Computed values

| crystal | space group | functional | atomic volume [Å3/atom] |
|---|---|---|---|
| GaAl14Si | Amm2, orthorhombic | r²SCAN | 15.9 |
| Ra3Ga2Ge4O14 | P321, trigonal | r²SCAN | 14.5 |